First-principles data

Si vacancy with added H near the interface of nitrided SiO2 on 4H-SiC(11-20), 4H-SiC side, 2.2 Å from interface no. 1 by TASK (remark: one site in one model; a metastable level in HSE06; the passivant doesn't stay bonded at the defect; the defect moves or rebonds away from this site; includes a wider rearrangement of the stack; its depth differs with its charge; the same calculation in HSE06 missed its lab check) => transition level above valence band of 4H-SiC (+2/+1) 0.89 eV